DFT results

With PBEsol, we obtain for Pd2AgSn [P4/mmm] a mean atomic volume of 16 A^3/atom.
With LDA, we obtain for Ba2HfGeO6 [P4/mmm, tetragonal] (uniaxial strain ε = +2% along [100]) a mean atomic volume of 13 A^3/atom.